Simulation summary

HSE06 on r2SCAN+rVV10 geometries run on hexagonal wurtzite Al₀.₇₅Sc₀.₂₅N having Mg on 6.25% of its cation sites and compensating vacancies on 2.08% of its N sites, stress-free, one quasi-random Al33Sc12Mg3N47 cell (remark: this method missed its lab check) finished: computed E_gap (counting any defect levels) = 2.4 eV
RPBE//rev-vdW-DF2 run on the reaction SiFN(CH3)2* → N(CH3)2* + SiF* on Co/Si-terminated CoSi(100) (remark: not checked against measurements) finished: reaction energy relative to isolated adsorbed species, without coadsorbate interactions = 0.27 eV
DFT (LDA) run on wurtzite AlN doped with 37.5% Sc on the cation sites, stress-free, one quasi-random Al30Sc18N48 cell, single domain finished: piezoelectric constant e33 = 3.02 C/m², piezoelectric constant e31 = -0.84 C/m², piezoelectric constant e15 = -0.24 C/m², clamped-film piezoelectric coefficient e31,f = -3.48 C/m²
scalar-relativistic CCSD(T) run on free pair of neutral cadmium and thallium atoms, lowest electronic state found, classical scattering by the repulsive part of the potential, by centre-of-mass energy (remark: not checked against measurements) finished: transport cross section at 100 eV = 5.88 Å², transport cross section at 300 eV = 3.87 Å²
hybrid DFT (HSE06) run on polar o-ZrO₂ with 6.25% of the cations replaced by Ce, stress-free, one quasi-random Zr30Ce2O64 cell, single domain, axis 1 the long one and 3 along the polarization as counted from fluorite (remark: not checked against measurements) finished: stiffness tensor element c11 = 338 GPa, stiffness tensor element c22 = 398 GPa, stiffness tensor element c33 = 392 GPa, stiffness tensor element c23 = 133 GPa, stiffness tensor element c13 = 101 GPa, stiffness tensor element c12 = 133 GPa
r2SCAN+rVV10//rev-vdW-DF2 run on orthorhombic Ta₃B₄ in Immm (remark: not checked against measurements) finished: Gibbs free energy of formation at 200 °C (harmonic approximation) = -0.834 eV per atom, Gibbs free energy of formation at 300 °C (harmonic approximation) = -0.831 eV per atom, Gibbs free energy of formation at 400 °C (harmonic approximation) = -0.828 eV per atom
rev-vdW-DF2 run on RuSi(110) (CsCl prototype, Ru/Si termination) with Br on one Si site 4.2 Å deep finished: height of Br relative to the top atomic plane of the clean surface = -4.16 angstrom, shift of Br from its lattice site = 0.06 angstrom, nearest-neighbor Br–Ru distance = 2.52 angstrom, nearest-neighbor Br–Si distance = 2.98 angstrom, Bader charge on Br = -0.15 e, max. host atom displacement = 0.10 angstrom
ωB97M-V/C-PCM//B3LYP-D4 run on Si-Si bond-breaking attack of HF₂⁻(aq) on the Si(SiH₃)(OH)F-SiH₃ cluster model of silicon, 3 further explicit waters, etchant at 1 mol/L, associative path (remark: this method missed its lab check) finished: free energy of the product complex with respect to the isolated reactants at 25 °C = -132.0 kJ mol⁻¹
RPBE + harmonic transition-state theory on rescaled r2SCAN geometries and vibrations run on additional N atom in a-Ti₃₇Al₂₇C₃₆, mean over cells, no tunneling (remark: not checked against measurements; the glass itself settled at a site, which makes this unsure; for H in metallic glasses such barriers are mostly above the measured ones; a learned potential made the glass; may be off by several orders of magnitude) finished: log10 of the diffusion coefficient in m²/s at 25 °C = -32.3, log10 of the diffusion coefficient in m²/s at 100 °C = -27.2, log10 of the diffusion coefficient in m²/s at 400 °C = -18.0
RPBE run on HI adsorbed on bare Ir(111), coverage 0.98 per nm², reacted: split into I (on Ir) and H (on Ir), 1 I-H bond opened (remark: the same calculation in r2SCAN+rVV10 missed its lab check; other products may be lower) finished: E_ads for reactive adsorption from the gas phase (negative if exothermic) = -1.66 eV
DFT-PBEsol run on tetragonal (P42/nmc) Hf0.5Zr0.5O2 with Mg on 6.25% of the cation sites and compensating vacancies on 3.12% of the O sites, clamped to the polar phase's (111) plane at 0% biaxial strain, in its own lowest orientation, one quasi-random Hf15Zr15Mg2O62 cell (remark: the same calculation in r2SCAN+rVV10 missed its lab check; the tetragonal cell is distorted, and is tetragonal only on average) finished: mean static dielectric constant at fixed strain = 34.4, out-of-plane static permittivity at fixed strain, fourfold axis about 55° from the film normal = 33.7, lowest principal clamped static permittivity ε^S = 21.9, ε2^S (static, ε1^S ≤ ε2^S ≤ ε3^S, principal values) = 35.9, maximum principal static dielectric constant, strain-clamped = 45.3
transition-state theory on optB88-vdW//r2SCAN+rVV10 run on bare W(110) surface, reaction Hf(MeCp)2Me(OMe) → Hf(MeCp)2(OMe)* + Me* (Hf(MeCp)2Me(OMe) = methoxo(methyl)bis(methylcyclopentadienyl)hafnium) at a full inhibitor layer of butylphosphonic acid (bound by BuPO3H2 → PC4H10O3* + ½ H2; 5.4 per nm²), 1.48 nm² cell, gas at 10 Pa (remark: not checked against measurements; a surface atom is drawn up, over an unknown barrier; from a constrained structure, not a true saddle; its electronic state is in doubt; the inhibitors move aside, over an unknown barrier; with estimated vibrations) finished: lg(k/s⁻¹) for the reaction starting from the adsorbed state, 250 °C = -101.7
r2SCAN+rVV10 run on monolayer Ga₂S₃ in the α-In₂Se₃ structure, at -2% biaxial strain, relaxed from a polar start, fourfold metal below and sixfold above (remark: not checked against measurements) finished: valence band edge relative to the vacuum level above the top surface (at 0.27 of the distance from Γ to M) = -7.010 eV, CBM at M vs. vacuum (top surface) = -4.918 eV
RPBE//rev-vdW-DF2 run on atomic Br surface species on the Si-terminated (101̄2) face of TaSi₂ (remark: the same calculation in rev-vdW-DF2 missed its lab check) finished: adsorption energy E_ads (negative = bound) = -2.62 eV, formation energy relative to HBr(g) and H₂(g) = -1.03 eV
PBEsol on HSE06 geometries run on beta-silicon nitride in P6₃/m, V_Si defect, charge 0, spin 1, about Cs symmetry, nucleus: N with 3 Si at 1.77 Å, 3.14 Å from the atom with the most spin finished: isotropic hyperfine parameter A_iso of ¹⁴N = 1.08 MHz, ¹⁴N anisotropic hyperfine constant b (A∥ = a + 2b) = 1.19 MHz, ¹⁴N nuclear quadrupole coupling constant = -2.26 MHz, atomic spin population (Voronoi partitioning) = 0.046 electrons
LAK + defect scattering theory run on cubic scandium trialuminide in Pm3̄m, Ag_Al defect (remark: not checked against measurements) finished: dilute-limit defect resistivity per at.% = 6.05 μΩ cm per at.%
RPBE run on substitutional W on the Al site at the Σ3 (112)[11̄0] symmetric tilt grain boundary of CsCl-type RuAl, one solute atom per 0.87 nm² (remark: not checked against measurements) finished: Rice-Wang change in work of separation per solute atom, solute at its most stable site on either fracture surface (negative if embrittling) = 0.26 eV
rev-vdW-DF2 run on the reaction HfI3* → HfI2* + I* on Si-terminated HfSi(210) (axes b < c < a) (remark: this method puts whole depositions too far uphill) finished: reaction energy relative to isolated adsorbed species, without coadsorbate interactions = 0.57 eV
DFT (r2SCAN) run on wurtzite Al0.83Sc0.17N with In on 16.7% of the cation sites, stress-free, one quasi-random Al32Sc8In8N48 cell, single domain (remark: not checked against measurements) finished: stiffness tensor element c11 = 314 GPa, stiffness tensor element c12 = 135 GPa, stiffness tensor element c13 = 117 GPa, stiffness tensor element c33 = 282 GPa, stiffness tensor element c44 = 92 GPa
rev-vdW-DF2 run on reaction CCHCHCHCHC* + O* → CCHCHCCHC* + OH* on the Ru(0001) surface (remark: not checked against measurements) finished: reaction energy relative to isolated adsorbed species, without coadsorbate interactions = 0.44 eV
LAK on r2SCAN geometries run on amorphous 4:2:3 indium-gallium-zinc oxide, O atom (bonded to 2 In, 1 Ga and 1 Zn; 2.92 Å from the defect) at an O vacancy holding one H (charge +1; as H on metal; the missing O was bonded to 1 In, 1 Ga and 1 Zn; nearest metals Ga at 1.9 Å, Zn at 2.3 Å, In at 2.6 Å, Zn at 3.0 Å and In at 3.5 Å) (remark: such values missed their lab check; a learned potential made the glass; the sign means little, as η is near 1) finished: ¹⁷O quadrupole coupling constant (C_Q) = -1.78 MHz
DFT (r2SCAN) run on wurtzite-structure Al₀.₆₇Sc₀.₃₃N containing 4.17 at.% zinc and 4.17 at.% titanium relative to total cations, stress-free, one quasi-random Al28Sc16Ti2Zn2N48 cell, uniform polarization reversal through the layered hexagonal structure (remark: the same calculation in r2SCAN+rVV10 missed its lab check; probably an upper bound; real films switch at far lower fields) finished: intrinsic coercive field from max. dE/dP along the path, forward switching = 10.5 MV/cm, Ec,int from the path's maximum slope, backward direction = 10.0 MV/cm
r2SCAN-D4//PBE0-D3(BJ) run on gas-phase reaction InMe2(nPr) → InHMe2 + propene (remark: not checked against measurements) finished: ΔH‡ (298 K), one step = 123.7 kJ mol⁻¹
scalar-relativistic r2SCAN run on free pair of neutral nickel and yttrium atoms, lowest electronic state found finished: energy difference ΔE between the second-lowest and lowest electronic configurations found at a separation of 1.5 Å = 0.04 eV, energy difference ΔE between the second-lowest and lowest electronic configurations found at a separation of 1.6 Å = 0.19 eV, energy difference ΔE between the second-lowest and lowest electronic configurations found at a separation of 1.8 Å = 0.48 eV, energy difference ΔE between the second-lowest and lowest electronic configurations found at a separation of 2 Å = 0.72 eV
ωB97X-D3(BJ) run on gaseous GeHCl2⁺, singlet, cation of: dichlorogermyl radical finished: vibrational zero-point energy = 0.290 eV
DD-RSH-CAM run on monoclinic InAl₇N₈ in Cm, Ti_In defect, an ordered alloy finished: distance between Ti and its nearest neighbor N in the +1 charge state = 1.90 angstrom, Ti off-site displacement, q = +1 = 0.03 angstrom, distance between Ti and its nearest neighbor N in the 0 charge state = 1.98 angstrom, Ti off-site displacement, q = 0 = 0.06 angstrom
B2GP-PLYP-D3(BJ)//ωB97X-D3(BJ) run on gas-phase dissociative electron attachment e⁻ + MoCl5(NHMe2) → MoCl4(NHMe2)⁻ + Cl (remark: not checked against measurements) finished: 0 K thermochemical threshold energy = -0.61 eV
ωB97X-D3(BJ) run on gaseous ZnEt(SH)⁻, doublet, anion of: ethyl(sulfanyl)zinc finished: vibrational zero-point energy = 1.966 eV
HSE06 on r2SCAN geometries run on a-InGaZnO₄ obtained at a quenching rate of 270 K ps⁻¹, O atom (bonded to 2 In and 1 Zn; 3.05 Å from the defect) at an O vacancy holding one H (charge -1; as H on metal; the missing O was bonded to 1 In and 2 Ga; nearest metals Ga at 1.7 Å, Ga at 1.8 Å, In at 2.5 Å, Ga at 3.4 Å and Zn at 3.4 Å) (remark: such values missed their lab check; a learned potential made the glass; metals trap two of the electrons, and in HSE06 such forms are almost never as stable as charge +1; includes a lasting rearrangement of the glass) finished: ¹⁷O quadrupole coupling constant (C_Q) = 5.88 MHz
PBE0-D3(BJ)//ωB97X-D3(BJ) run on gaseous RuCl3(OH)⁺, doublet, cation of: trichloro(hydroxo)ruthenium finished: relative electronic energy of the quartet state (doublet = 0) = 0.28 eV
one-shot HSE06 on r2SCAN+rVV10 orbitals and geometries run on free-standing brookite TiO₂(111) slab with 4 cation layers, indexed on a 9.2 × 5.4 × 5.1 Å cell, bare (remark: not checked against measurements; one-shot gaps come out too wide in this compound; the k-mesh can miss a band edge) finished: average electron affinity (EA) of the top and bottom surfaces = 3.89 eV, computed E_gap (counting any surface states) = 4.4 eV
r2SCAN-D4//ωB97X-D3(BJ) run on dipolar dissociation (DD) channel e⁻ + MnBr(CO)₅ → Br⁻ + [Mn(CO)₅]⁺ + e⁻ (gas phase) (remark: not checked against measurements) finished: 0 K thermochemical threshold energy = 7.24 eV